We ran PET-OMat-S (machine-learned potential) on In2Al2PSb3 in R3m (-3% biaxial strain in the (0001) plane) (remark: without LO-TO splitting) and found that its top optical phonon is 405 cm-1.
We ran MACE-MPA-0 (machine-learned potential) on B2 CoHf in Pm-3m (on the lattice of CoIn) (remark: without LO-TO splitting) and found that its top optical phonon is 142 cm-1.
When Sc2AuIn in P4/mmm (at 2 GPa) is calculated with HISS (remark: doubtful; without LO-TO splitting), the top optical phonon is 250 cm-1.
We ran DFT-PBEsol on YbNi4Cd in F-43m (-3% biaxial strain in the (111) plane, other dimensions held) (remark: without LO-TO splitting) and found that its top optical phonon is 363 cm-1.
We ran DFT-PBEsol on SrNiSeO6 in P312 (at 6 GPa) (remark: without LO-TO splitting) and found that its top optical phonon is 726 cm-1.
We ran MEAM (force field) on Si5C in P3m1 (remark: without LO-TO splitting) and found that its top optical phonon is 822 cm-1.
When Ni2PtCo in P4/mmm is calculated with MACE-MPA-0 (machine-learned potential) (remark: without LO-TO splitting), the top optical phonon is 226 cm-1.
When Sc2ZnGeO6 in R3 is calculated with SevenNet-l3i5 (machine-learned potential) (remark: without LO-TO splitting), the top optical phonon is 642 cm-1.
When Ba2Y2LiAg3 in I4mm (-0.5% uniaxial strain along [001]) is calculated with MACE-MPA-0 (machine-learned potential) (remark: without LO-TO splitting), the top optical phonon is 279 cm-1.
When Pb7SnS8 in P4/mmm is calculated with PET-OMat-S (machine-learned potential) (remark: without LO-TO splitting), the top optical phonon is 210 cm-1.
When RbK2ReO4 in I-4 (+0.8% biaxial strain in the (001) plane) is calculated with LC-ωPBE (remark: without LO-TO splitting), the top optical phonon is 907 cm-1.
When Nb8Cr in I4/mmm is calculated with DFT-PBEsol (remark: without LO-TO splitting), the top optical phonon is 217 cm-1.